ordered Hf₀.₅Zr₀.₅SnS₄, free-standing 2D crystal | WC | IP: 6.63 eV
VWO₄ (P2/m, monoclinic) | PBE | heat of formation: -2.14 eV atom⁻¹
YNaOS (Pmm2, orthorhombic) | PBE (remark: doubtful) | mh* (harmonic average over directions): 1.112 m0
CaRbBr₂I (Pmma, orthorhombic), under uniaxial strain of +1.2% in the [001] direction | LDA | electron effective mass m*: 0.33 m0
water (P4₂nm, tetragonal), under uniaxial strain of +1.2% in the [001] direction | GLLB-SC | calculated electronic band gap: 9.79 eV; vs experiment: unstrained H2O (ice, P63/mmc): optical gap 7.4 eV (ultraviolet absorption edge)
AgNiPBr (R3m) | PET-OMat-S (machine-learned potential) | average volume per atom: 18.9 Å^3/atom
TiSiC₂ (P3m1, trigonal) | MACE-MPA-0 (machine-learned potential) | heat of formation: -0.15 eV atom⁻¹
ordered MgHf₀.₅Ti₀.₅O₃ (Fm3̄m, cubic) | PBEsol | electron effective mass m*: 0.27 m0
2H-silicon carbide (P6₃mc, hexagonal), +1.5% (0001) biaxial strain, out-of-plane dimension fixed | non-SCC DFTB (tight binding) | strain energy per atom: 7.339 meV per atom | mean biaxial stress (tension positive): 6.919 GPa
SnNiAg₂ (Pmm2, orthorhombic) | RPBE | heat of formation: 0.11 eV atom⁻¹
Ag₂KBN₂ (I4/mmm, tetragonal) | LDA | c44: 2.11 GPa
tetragonal bismuth oxychloride, at p = 2 GPa | rSCAN | calculated Eg^dir: 3.364 eV; vs experiment: BiOCl (P4/nmm) at ambient pressure: smallest direct gap 3.5 eV (298 K, optical absorption)